DFT results

| formula | symmetry | case | method | remark | result |
|---|---|---|---|---|---|
| damiaoite (PtIn2) | - | Ru on the In site (RuIn), 1 in every 16 substituted | PET-OMat-S (machine-learned potential) | - | ΔE_sub 2.18 eV |
| Ti5Nb5Mo2 | C2/m | neutral Ti-on-Nb antisite (TiNb) (next to 4 Nb and 10 Ti), calculated in a cell of 36 atoms | r2SCAN meta-GGA | - | avg. 1NN radial relaxation around the defect (+ outward, − inward) 0.004 angstrom; largest displacement magnitude among host-lattice atoms 0.035 angstrom |
| AgGaTe2(11-20) slab | R3m | 8.9 Å thick film | HISS+SOC | - | electron affinity 4.14 eV |
| Mg4CuO5(110) slab | I4/mmm | 8.4 Å thick film | PBEsol+DMFT | - | largest persistent d-electron local moment in the paramagnet 0.907 Bohr magnetons; largest unscreened (instantaneous) d-shell local moment 0.960 Bohr magnetons |
| V4N3 | - | (100) film, about 8 Å thick, with Cr for the outermost V | DFT (PBEsol) | doubtful | work function 4.13 eV |
| Ti3Nb3Ge2Si | P-62m | (10-10) surface, 5.9 Å film | DFT (PBEsol) | - | work function 4.01 eV |
| artroeite (H2PbAlO2F3) | - | - | HSE06 hybrid DFT | - | theoretical min. direct gap 6.103 eV |
| Cr2HfVN4(11-20) slab | R3m | 7.6 Å thick film | SOGGA | doubtful: it includes the strain energy of another functional's geometry | γ_surf 2.48 J/m2 |